DFT results

According to PBEsol, Nb-doped KTaO3 perovskite (1 Nb replacing Ta per 8 f.u.) (R3m phase, no external stress, a ≤ b ≤ c in pseudocubic notation) (remark: the same calculation in r2SCAN+rVV10 missed its lab check; functionals disagree on whether it's polar; the soft mode is very sensitive to the pseudopotentials; the cell is polar, so this may be a frozen ferroelectric's response) has a soft-mode frequency ω_s in the a direction of 78 cm^-1, a soft phonon frequency for polarization along b of 78 cm^-1, a c-axis soft-mode frequency of 78 cm^-1, a proportion of the ionic dielectric response along a arising from the soft phonon of 0.68, a soft-mode dielectric strength normalised to the sum over all polar phonons (E ∥ b) of 0.68 and a Δε_soft/ε_ion along c of 0.68.
According to PBEsol, SrHfO3 (perovskite, 8 f.u.) with 1 In-for-Hf and 1 Ta-for-Hf substitutions (stress-free P-1 structure, most stable ordering found, pseudocubic frame with a ≤ b ≤ c) (remark: the same calculation in r2SCAN+rVV10 missed its lab check) has a soft-mode frequency ω_s in the a direction of 126 cm^-1, a soft phonon frequency for polarization along b of 134 cm^-1, a c-axis soft-mode frequency of 134 cm^-1, a proportion of the ionic dielectric response along a arising from the soft phonon of 0.20, a soft-mode dielectric strength normalised to the sum over all polar phonons (E ∥ b) of 0.08 and a Δε_soft/ε_ion along c of 0.11.
At the PBEsol level, Si-doped BaZrO3 perovskite (1 Si replacing Zr per 8 f.u.) (stress-relaxed, space-group P1, pseudocubic cell edges a ≤ b ≤ c) (remark: the same calculation in r2SCAN+rVV10 missed its lab check; functionals disagree on how polar it is; the cell is polar, so this may be a frozen ferroelectric's response; its symmetry isn't settled) shows a soft-mode frequency ω_s in the a direction of 54 cm^-1, a soft phonon frequency for polarization along b of 107 cm^-1, a c-axis soft-mode frequency of 114 cm^-1, a proportion of the ionic dielectric response along a arising from the soft phonon of 0.17, a soft-mode dielectric strength normalised to the sum over all polar phonons (E ∥ b) of 0.12 and a Δε_soft/ε_ion along c of 0.15.
According to LDA, rutile-structured TiO2 with Ti-site co-substitution of 2 La and 1 W per 16-f.u. supercell (most stable of the configurations tested, unstressed P1 structure, axes as in ideal rutile with a ≤ b) (remark: the same calculation in r2SCAN+rVV10 missed its lab check; the rutile cell is partly reconstructed; the rutile cell can't hold a distortion that may lower it; the cell is polar, so this may be a frozen ferroelectric's response; undoped rutile TiO2 comes out much too soft) has a soft-mode frequency ω_s in the a direction of 44 cm^-1, a soft phonon frequency for polarization along b of 222 cm^-1, a c-axis soft-mode frequency of 188 cm^-1, a proportion of the ionic dielectric response along a arising from the soft phonon of 0.09, a soft-mode dielectric strength normalised to the sum over all polar phonons (E ∥ b) of 0.21 and a Δε_soft/ε_ion along c of 0.11.
At the LDA level, BaZrO3 (perovskite, 8 f.u.) with 1 N-for-O and 1 F-for-O substitutions (most favourable arrangement found, vanishing stress tensor, Pmm2, pseudocubic setting with a ≤ b ≤ c) (remark: the same calculation in r2SCAN+rVV10 missed its lab check; its symmetry isn't settled) shows a soft-mode frequency ω_s in the a direction of 113 cm^-1, a soft phonon frequency for polarization along b of 128 cm^-1, a c-axis soft-mode frequency of 107 cm^-1, a proportion of the ionic dielectric response along a arising from the soft phonon of 0.43, a soft-mode dielectric strength normalised to the sum over all polar phonons (E ∥ b) of 0.34 and a Δε_soft/ε_ion along c of 0.48.
According to r2SCAN+rVV10, perovskite SrZrO3 with 1 Sr for Zr and 1 O vacancy in 8 formula units (lowest arrangement found, stress-free, space group P1, pseudocubic axes a ≤ b ≤ c) (remark: this method missed its lab check; the cell is polar, so this may be a frozen ferroelectric's response) has a soft-mode frequency ω_s in the a direction of 69 cm^-1, a soft phonon frequency for polarization along b of 196 cm^-1, a c-axis soft-mode frequency of 211 cm^-1, a proportion of the ionic dielectric response along a arising from the soft phonon of 0.08, a soft-mode dielectric strength normalised to the sum over all polar phonons (E ∥ b) of 0.11 and a Δε_soft/ε_ion along c of 0.09.
According to r2SCAN+rVV10, BaTiO3 (perovskite, 8 f.u.) with 1 Mg-for-Ti and 1 W-for-Ti substitutions (minimum-energy configuration among those sampled, fully optimized, Cm symmetry, a ≤ b ≤ c in pseudocubic notation) (remark: this method missed its lab check; the cell is polar, so this may be a frozen ferroelectric's response) has a soft-mode frequency ω_s in the a direction of 87 cm^-1, a soft phonon frequency for polarization along b of 87 cm^-1, a c-axis soft-mode frequency of 143 cm^-1, a proportion of the ionic dielectric response along a arising from the soft phonon of 0.23, a soft-mode dielectric strength normalised to the sum over all polar phonons (E ∥ b) of 0.23 and a Δε_soft/ε_ion along c of 0.16.
According to PBEsol, Ge-doped SrHfO3 perovskite (1 Ge replacing Hf per 8 f.u.) (P-1 phase, no external stress, a ≤ b ≤ c in pseudocubic notation) (remark: the same calculation in r2SCAN+rVV10 missed its lab check; functionals give different space groups) has a soft-mode frequency ω_s in the a direction of 203 cm^-1, a soft phonon frequency for polarization along b of 194 cm^-1, a c-axis soft-mode frequency of 201 cm^-1, a proportion of the ionic dielectric response along a arising from the soft phonon of 0.13, a soft-mode dielectric strength normalised to the sum over all polar phonons (E ∥ b) of 0.13 and a Δε_soft/ε_ion along c of 0.12.
According to r2SCAN+rVV10, perovskite SrZrO3 with 1 Y for Zr and 1 Ta for Zr in 8 formula units (lowest arrangement found, stress-free, space group P-1, pseudocubic axes a ≤ b ≤ c) (remark: this method missed its lab check) has a soft-mode frequency ω_s in the a direction of 116 cm^-1, a soft phonon frequency for polarization along b of 93 cm^-1, a c-axis soft-mode frequency of 153 cm^-1, a proportion of the ionic dielectric response along a arising from the soft phonon of 0.20, a soft-mode dielectric strength normalised to the sum over all polar phonons (E ∥ b) of 0.19 and a Δε_soft/ε_ion along c of 0.10.
At the PBEsol level, perovskite-structured KTaO3 ((111)-oriented film under -2% biaxial strain, space group R-3m, pseudocubic setting with a ≤ b ≤ c) (remark: the same calculation in r2SCAN+rVV10 missed its lab check; r2SCAN+rVV10 missed a lab check of how strain shifts anatase's soft mode; the soft mode is very sensitive to the pseudopotentials) shows a soft-mode frequency ω_s in the a direction of 98 cm^-1, a soft phonon frequency for polarization along b of 98 cm^-1, a c-axis soft-mode frequency of 98 cm^-1, a proportion of the ionic dielectric response along a arising from the soft phonon of 0.40, a soft-mode dielectric strength normalised to the sum over all polar phonons (E ∥ b) of 0.40 and a Δε_soft/ε_ion along c of 0.40.
At the PBEsol level, rock-salt MgO with 2 Cd for Mg in 16 formula units (one quasi-random cell, stress-free, space group Fmmm, pseudocubic axes a ≤ b ≤ c) (remark: the same calculation in r2SCAN+rVV10 missed its lab check) shows a soft-mode frequency ω_s in the a direction of 299 cm^-1, a soft phonon frequency for polarization along b of 299 cm^-1, a c-axis soft-mode frequency of 290 cm^-1, a proportion of the ionic dielectric response along a arising from the soft phonon of 0.19, a soft-mode dielectric strength normalised to the sum over all polar phonons (E ∥ b) of 0.19 and a Δε_soft/ε_ion along c of 0.18.
According to PBEsol, perovskite BaZrO3 with 2 Y substituting for Zr and 1 O vacancy per 8 formula units (most favourable arrangement found, vanishing stress tensor, Pmm2, pseudocubic setting with a ≤ b ≤ c) (remark: the same calculation in r2SCAN+rVV10 missed its lab check; the cell is polar, so this may be a frozen ferroelectric's response) has a soft-mode frequency ω_s in the a direction of 91 cm^-1, a soft phonon frequency for polarization along b of 78 cm^-1, a c-axis soft-mode frequency of 131 cm^-1, a proportion of the ionic dielectric response along a arising from the soft phonon of 0.26, a soft-mode dielectric strength normalised to the sum over all polar phonons (E ∥ b) of 0.11 and a Δε_soft/ε_ion along c of 0.16.
According to PBEsol, anatase TiO2 co-doped with 1 B and 1 Ta on Ti sites per 16 formula units (minimum-energy configuration among those examined, symmetry P1, at zero applied stress, ideal anatase axes ordered a ≤ b) (remark: the same calculation in r2SCAN+rVV10 missed its lab check; the cell is polar, so this may be a frozen ferroelectric's response) has a soft-mode frequency ω_s in the a direction of 250 cm^-1, a soft phonon frequency for polarization along b of 246 cm^-1, a c-axis soft-mode frequency of 304 cm^-1, a proportion of the ionic dielectric response along a arising from the soft phonon of 0.12, a soft-mode dielectric strength normalised to the sum over all polar phonons (E ∥ b) of 0.29 and a Δε_soft/ε_ion along c of 0.16.
At the PBEsol level, rutile-structured TiO2 with Ti-site co-substitution of 1 In and 1 P per 16-f.u. supercell (lowest-energy arrangement identified, zero stress, space group Cm (No. 8), axes of the ideal rutile cell with a ≤ b) (remark: the same calculation in r2SCAN+rVV10 missed its lab check; the cell is polar, so this may be a frozen ferroelectric's response; undoped rutile TiO2 comes out much too soft) shows a soft-mode frequency ω_s in the a direction of 67 cm^-1, a soft phonon frequency for polarization along b of 67 cm^-1, a c-axis soft-mode frequency of 89 cm^-1, a proportion of the ionic dielectric response along a arising from the soft phonon of 0.18, a soft-mode dielectric strength normalised to the sum over all polar phonons (E ∥ b) of 0.18 and a Δε_soft/ε_ion along c of 0.14.
At the PBEsol level, perovskite SrHfO3 with 2 Nd for Sr and 1 Sr vacancy in 8 formula units (lowest arrangement found, stress-free, space group Pm, pseudocubic axes a ≤ b ≤ c) (remark: the same calculation in r2SCAN+rVV10 missed its lab check) shows a soft-mode frequency ω_s in the a direction of 88 cm^-1, a soft phonon frequency for polarization along b of 126 cm^-1, a c-axis soft-mode frequency of 254 cm^-1, a proportion of the ionic dielectric response along a arising from the soft phonon of 0.17, a soft-mode dielectric strength normalised to the sum over all polar phonons (E ∥ b) of 0.11 and a Δε_soft/ε_ion along c of 0.25.
According to LDA, Zr-doped PbTiO3 perovskite (6 Zr replacing Ti per 8 f.u.) (single SQS, fully relaxed, space group Cc, pseudocubic a ≤ b ≤ c) (remark: the same calculation in r2SCAN+rVV10 missed its lab check; the cell is polar, so this may be a frozen ferroelectric's response) has a soft-mode frequency ω_s in the a direction of 76 cm^-1, a soft phonon frequency for polarization along b of 76 cm^-1, a c-axis soft-mode frequency of 90 cm^-1, a proportion of the ionic dielectric response along a arising from the soft phonon of 0.29, a soft-mode dielectric strength normalised to the sum over all polar phonons (E ∥ b) of 0.29 and a Δε_soft/ε_ion along c of 0.16.